Computed values

## wolframite indium tantalate, -1% uniaxial strain along [010]
r2SCAN+SOC results
calculated E_gap: 4.25 eV

## Sr2PtO4 (space group Imma)
HSE12 results
calculated E_gap: 3.15 eV

## Y3LuZn2In2 (space group I4mm)
HSE06 results
calculated E_gap: 0.00 eV

## NaTlSe2 (space group R3m, #160), on the lattice of NaInSe2
r2SCAN0 results
calculated E_gap: 1.70 eV